BEEF-vdW on rescaled rev-vdW-DF2 geometries gives N* on Si/Ti-terminated TiSi(210) (axes b < c < a, 1.0 N atoms/nm², most stable site) (remark: the same calculation in rev-vdW-DF2 missed its lab check on pure metals) a N adsorbate formation energy relative to NH3(g) less 3/2 H2(g) (negative means exothermic) of -0.23 eV.

RPBE//r2SCAN+rVV10 predicts that the reaction Sb2(g) → Sb2* (adsorption of a growth species) on clean GaAs(111)A-(2×2) surface (periodic surface cell, 1.66 nm²) (remark: not checked against measurements) has an adsorption energy E(surface + adsorbate) − E(surface) − E(free adsorbate) of -0.64 eV.